According to DD-PBE0 on HSE06 geometries, Sr on Hf's site next to Ta on Hf's site in HfZrO4 (space group Pc) (polar orthorhombic phase, Hf and Zr in alternate (001) planes, charge -2, spin 1/2, about C1 symmetry, nucleus: Sr with 8 O at 2.26 to 3.08 Å, part of the defect, 3.52 Å from the atom with the most spin) (remark: the isotropic part lacks core polarization) has an isotropic ⁸⁷Sr hyperfine coupling a of 0.19 MHz and an axial ⁸⁷Sr hyperfine coupling b (A∥ = a + 2b) of -0.06 MHz.
At the PBEsol on HSE06 geometries level, the magnesium–vacancy complex (Mg_Ti–V_O) in tetragonal strontium titanate (space group I4/mcm) (charge +1, spin 1/2, on the O site with 4 Sr and 2 Ti at a mean 2.49 Å, about C1 symmetry, nucleus: Sr with 11 O at 2.60 to 2.84 Å, 2.6 Å from the atom with the most spin) (remark: this charge is never the stable one; some of the distortion may be the host's own; the isotropic part lacks core polarization) shows an isotropic ⁸⁷Sr hyperfine coupling a of 3.45 MHz and an axial ⁸⁷Sr hyperfine coupling b (A∥ = a + 2b) of -0.23 MHz.